The band of the antisymmetric C-H stretch of CH3 bonded to N (the higher in wavenumber of 2 such; 6 modes per cell) at the reacting site after the step La-O-H* + Hf(NMe2)4 → La-O-Hf(NMe2)3* + HNMe2 (earlier: LaCp3 binds at O-H and loses Cp as CpH, then H2O replaces the grafted group's Cp with OH, releasing CpH (twice)) on α-cristobalite SiO2(101) with 4.9 single silanols per nm² (1.6 nm² cell) was studied in r2SCAN+rVV10 (remark: not checked against measurements; other bonds also changed, which the equation doesn't show; the product may have lower forms), where its infrared intensity I⊥ (per cell, field perpendicular to the surface plane) equals 19 km/mol.